Computed values

Within r2SCAN+rVV10 with HSE06 band edges, the tetragonal CuInS2(110)/tetragonal MgAs4(100) interface is found to have a valence offset (film less substrate) of -0.450 eV and a conduction offset (film less substrate) of -0.664 eV. Within a dielectric-dependent hybrid with spin–orbit coupling, the junction between β-Ga2O3 and β-Al0.5In0.25Ga1.25O3 (substrate: β-Al0.5In0.25Ga1.25O3(010)) is found to have an electron barrier from the first layer into the second of 0.234 eV, a calculated first layer's gap of 4.99 eV and a calculated second layer's gap of 5.13 eV. tetragonal ZnGa2GeP4 (P-42m) was studied in r²SCAN, where its formation energy equals -0.39 eV per atom. hexagonal Hf(10-11) covered by cubic Ca(110) was studied in r2SCAN+rVV10, where its work of separation equals 1.82 J/m², its shortest distance across equals 3.16 Å and its contact potential equals -1.10 eV. Within r2SCAN+rVV10 with HSE06 band edges, trigonal MgI2(0001) with a monoclinic Ir4Si5(100) overlayer (remark: this method failed a lab check: a barrier's change between two metals on one substrate) is found to have an electron barrier of 1.46 eV and a hole barrier of 2.68 eV. the rock-salt LiI(111)/hexagonal MnTe(0001) interface, coincidence cell 2 was studied in r2SCAN+rVV10 with HSE06 band edges, where its valence offset (film less substrate) equals -1.96 eV and its conduction offset (film less substrate) equals 1.94 eV. Y3Si5 on CdSe(10-10) was studied in r2SCAN with HSE06 band edges (remark: this method failed a lab check: a barrier's change between two contacts on one III–V crystal; this method failed a lab check: a barrier's change between two nitrides or other such compounds on Si or Ge), where its electron barrier equals -0.452 eV and its hole barrier equals 1.87 eV. rock-salt MgO(100) covered by tetragonal MnPd(001) was studied in r2SCAN+rVV10, where its shortest distance across equals 2.22 Å and its interface dipole equals 2.97 eV. cubic Rb2O(100) covered by cubic TiC(100) was studied in r2SCAN+rVV10 (remark: this method failed a lab check: work of separation), where its work of separation equals 0.515 J/m². Within r2SCAN+rVV10, hexagonal ZnO(10-10) covered by fcc Pt(100) (remark: this method failed a lab check: work of separation) is found to have a work of separation of 2.14 J/m². Mn2Fe3Si (R-3m) was studied in r²SCAN, where its shear modulus equals 92 GPa and its Young's modulus equals 223 GPa. TiO2(112) (I4_1/amd) covered by cubic NaCl(100) was studied in r2SCAN+rVV10, where its work of separation equals 0.531 J/m², its shortest distance across equals 2.29 Å and its interface dipole equals -0.892 eV. cubic TbNiSb(110) covered by cubic KCl(100), coincidence cell 3 was studied in r2SCAN+rVV10, where its work of separation equals 0.538 J/m², its shortest distance across equals 2.83 Å and its interface dipole equals -1.44 eV. Within r2SCAN+rVV10, P63/mmc Os(10-11) on I-42m Cu2ZnGeSe4(103) (remark: this method failed a lab check: work of separation) is found to have a work of separation of 3.06 J/m². Within r2SCAN+rVV10, bilayer LuCl(OH)2 (group 62) (remark: this method failed a lab check: normal stiffness) is found to have a normal stiffness of 165 GPa/nm. tetragonal W5Si3(100) covered by tetragonal Mo5Si3(100), coincidence cell 3 was studied in r2SCAN+rVV10, where its work of separation equals 5.72 J/m², its shortest distance across equals 2.51 Å and its contact potential equals -0.258 eV. the Gd–InGaAs2(001) interface was studied in r2SCAN with HSE06 band edges (remark: this method failed a lab check: a barrier's change between two contacts on one III–V crystal; this method failed a lab check: a barrier's change between two nitrides or other such compounds on Si or Ge; 4f levels left out), where its electron barrier equals -0.248 eV and its hole barrier equals 0.767 eV. Within r2SCAN+rVV10, monolayer GaSe on Y(0001) (remark: the sheet didn't stay whole) is found to have a unrelaxed work of separation of 4.58 J/m², a spacing of 1.88 Å, a work function of the contact of 3.24 eV and a change of vacuum level on adding the sheet of 2.28 eV. Within r2SCAN+rVV10, orthorhombic ScAlO3(001) covered by cubic CdS(110), coincidence cell 2 is found to have a work of separation of 0.792 J/m², a shortest distance across of 2.20 Å and an interface dipole of 0.240 eV. trigonal Na2AlSi3ON5 (P3_1) was studied in r²SCAN, where its shear modulus equals 108 GPa and its Young's modulus equals 269 GPa. Within r2SCAN with HSE06 band edges, the V3Si–SiGe(100) interface is found to have an electron barrier of 0.670 eV and a hole barrier of 0.364 eV. Within r²SCAN, SrTaN2 (R-3m) is found to have a volume of 13.2 Å³ per atom. A (0001)-oriented surface of hexagonal Y3P (P6_3/mmc) was studied in GGA-PBEsol, where its surface energy equals 0.94 J/m². In experiments on the interface of Ge with ZnSe, the valence band offset is 1.53 eV (Ge's edge is the higher, film, (110) face, Ge grown epitaxially on ZnSe). the junction between Ge and ZnSe (substrate: Ge(110)) was studied in HSE06 with spin–orbit coupling, where its hole barrier from the first layer into the second equals 1.55 eV, its calculated first layer's gap equals 0.716 eV and its calculated second layer's gap equals 2.32 eV. In experiments on Ni on ZrO2, the work of adhesion is 0.9 J/m² (liquid metal). a Ni(111)/ZrO2(001) (tetragonal zirconia structure) stack was studied in r2SCAN+rVV10 (remark: this method failed a lab check: a work of adhesion's change between two substrates), where its work of separation equals 1.44 J/m², its work of adhesion (at most twice the metal's surface energy) equals 1.44 J/m² and its contact angle equals 115 degrees. cubic ZnS(110) with a fcc Rh(110) overlayer was studied in r2SCAN+rVV10 with HSE06 band edges (remark: this method failed a lab check: a barrier's change between two metals on one substrate), where its electron barrier equals 1.54 eV and its hole barrier equals 1.87 eV. Within r2SCAN+U, tetragonal KNaFeAlO4 (P4_1) is found to have a calculated band gap of 3.64 eV. Within r2SCAN+rVV10, cubic CdS(110) covered by tetragonal MgF2(110) is found to have a work of separation of 0.320 J/m², a shortest distance across of 2.34 Å and an interface dipole of 0.111 eV. a Pt(111)/Y2SiO5(−111) (X2 oxyorthosilicate structure) stack was studied in r2SCAN+rVV10 (remark: this method failed a lab check: a work of adhesion's change between two substrates), where its work of separation equals 1.21 J/m², its work of adhesion (at most twice the metal's surface energy) equals 1.21 J/m² and its contact angle equals 115 degrees. the junction between CdTe and Zn0.3125Cd0.5625Mg0.125Te (substrate: CdTe(110)) was studied in HSE06 with spin–orbit coupling, where its electron barrier from the first layer into the second equals 0.0744 eV, its hole barrier from the first layer into the second equals 0.0274 eV, its calculated first layer's gap equals 1.27 eV and its calculated second layer's gap equals 1.37 eV. Within r²SCAN, Au in Cu at 550 K is found to have a free energy of segregation to grain boundaries of -0.324 eV, a segregation energy at the deepest site of -0.631 eV and a volume added per dissolved atom of 7.04 Å³. Within r2SCAN+rVV10, tetragonal SnO2(101) covered by hexagonal Ti(10-10) (remark: this method failed a lab check: work of separation) is found to have a work of separation of 6.44 J/m².